{"compound": "AlInN2", "space_group": "Pmc21", "method": "RPBE", "remark": "doubtful: it includes the strain energy of another functional's geometry", "energy of mixing from AlN and InN in the P63mc structure [meV/atom]": 47.35}